- monoclinic hafnium oxide, Lu_Hf-Sn_Hf, charge 0, spin 1/2, about C1 symmetry, nucleus: O with 3 Hf at 2.15 to 2.21 Å and 1 O at 2.24 Å, with the most spin: HSE06 ¹⁷O principal hyperfine coupling constant (smallest in magnitude) 34.1 MHz, intermediate-magnitude principal value of the ¹⁷O hyperfine tensor 34.7 MHz, principal component of A(¹⁷O) with the largest absolute value -241 MHz, core-polarisation term of the isotropic ¹⁷O HFCC 78.7 MHz